DFT results

At the r2SCAN meta-GGA level, ordered Ta0.5Nb0.5As2 (space group P2/m) ((1,1) superlattice) shows an average distance from Nb to its 11 nearest neighbors of 2.866 Å and an average distance from Ta to its 11 nearest neighbors of 2.863 Å.